low-density a-InGaZnO$_4$ (ρ = 5.24 g/cm³), O atom (bonded to 1 In, 1 Ga and 1 Zn; 3.79 Å from the defect) at an O vacancy (charge 0; the missing O was bonded to 1 Ga and 2 Zn; nearest metals Ga at 1.6 Å, Zn at 1.7 Å, Zn at 2.1 Å, Zn at 2.9 Å and Ga at 3.0 Å)
functional: LAK on r2SCAN geometries
remark: such values missed their lab check; a learned potential made the glass; includes a lasting rearrangement of the glass
C_Q (e²qQ/h) of ¹⁷O: 3.39 MHz